Simulation summary

Be2Cl3I (Cm)
functional: r2SCAN+D3(BJ)
remark: doubtful
direction-averaged hole mass m_h (harmonic mean): 3.879 m₀